DFT results

| formula | space group | theory | remark | electron effective mass [mₑ] |
|---|---|---|---|---|
| ordered Cs0.6Li0.4I | #44 | r2SCAN | - | 0.32 |
| SrHN | I4mm | TASK | - | 0.38 |
| Sr2LaNbO6 | C2/m | HSE06 | doubtful | 0.81 |
| BiInO2S | #99 | LDA | doubtful | 0.32 |
| In3GaAl2P6 | #25 | r2SCAN | doubtful | 0.36 |
| Pb3GeO6 | #148 | TASK | - | 2.93 |
| GaAlPSb | #160 | r2SCAN | - | 0.31 |
| Zn2SnSe4 | #111 | PBEsol+U | - | 0.09 |
| Ca4GeSe5 | #79 | vdW-DF2 | - | 0.35 |
| ordered Ga0.4In0.6N | #160 | r2SCAN | - | 0.05 |
| KLi2SbS4 | #121 | PBEsol | - | 0.63 |
| Al2TeS2 | Cc | TASK | - | 0.43 |
| BiMoN3 | #63 | r2SCAN | - | 0.36 |
| Li2CdI4 | Cmmm | r2SCAN | - | 0.44 |
| Mg3GeTe4 | #121 | WC | - | 0.48 |
| Cd3SnSe4 | #121 | TASK | - | 0.63 |